Computed values

In₂Al₅P₄As₃ in R3m, neutral antisite P on the Al sublattice (site 1 of 5), 42-atom supercell; r²SCAN; calculated largest energy gap near the Fermi level: 0.520 eV; calculated electronic gap between occupied and empty levels: 0.520 eV
baddeleyite-type TaNO, P-for-N substitution, with 6.25% phosphorus; r²SCAN-L; calculated largest energy gap near the Fermi level: 1.449 eV; calculated electronic gap between occupied and empty levels: 1.449 eV [expt.: undoped TaNO (P21/c): band gap = 2.5 eV]
Pb₆S₂SeTe₃ in C2, neutral native Te interstitial, 36-atom supercell; RS-DDH; calculated largest energy gap near the Fermi level: 0.826 eV; calculated electronic gap between occupied and empty levels: 0.826 eV
LuSbI₆ in C2; vdW-DF-cx; calculated largest energy gap near the Fermi level: 2.382 eV; calculated electronic gap between occupied and empty levels: 2.382 eV
Cd₂Sn₄Zn₂O₇N in P1, dopants far apart; B3LYP; calculated largest energy gap near the Fermi level: 0.950 eV; calculated electronic gap between occupied and empty levels: 0.950 eV
MgZn6Se5Te2 in R3m, neutral Se vacancy (site 1 of 5), 42-atom cell; HSE; calculated largest energy gap near the Fermi level: 1.226 eV; calculated electronic gap between occupied and empty levels: 1.226 eV
stannite-type Cu₂HgGeS₄, Pb-for-Hg substitution, on 1 of 4 sublattice sites; HSE; calculated largest energy gap near the Fermi level: 0.675 eV; calculated electronic gap between occupied and empty levels: 0.675 eV [expt.: undoped Cu2HgGeS4 (high-temperature orthorhombic, Pmn21): band gap = 1.6 eV]
Sr₂LaInTe₄ in P2/m; HSE; calculated largest energy gap near the Fermi level: 0.498 eV; calculated electronic gap between occupied and empty levels: 0.498 eV
AgCd₂GaS₄ in Pmn2₁, Ni-for-Ga substitution, on 1 of 4 sublattice sites; GGA-PBEsol (remark: doubtful); calculated largest energy gap near the Fermi level: 0.388 eV [expt.: undoped AgCd2GaS4 (orthorhombic, Pmn21): optical gap = 2.15 eV (300 K)]
Bi₄Ta₂O₁₁ in P1̄, P-for-O substitution (site 4 of 11), on 1 of 22 sublattice sites; HSE; calculated largest energy gap near the Fermi level: 1.479 eV; calculated electronic gap between occupied and empty levels: 1.479 eV; cell spin magnetic moment: 1 μ_B; highest spin moment of any atom: 0.477 μ_B
CsAgZrF₆ in P312, neutral Ar at an interstitial site, 27-atom supercell; HSE; calculated largest energy gap near the Fermi level: 5.547 eV; calculated electronic gap between occupied and empty levels: 5.547 eV
BeZnTe₂ in Pmn2₁; r²SCAN+D3(BJ); calculated largest energy gap near the Fermi level: 2.239 eV; calculated electronic gap between occupied and empty levels: 2.239 eV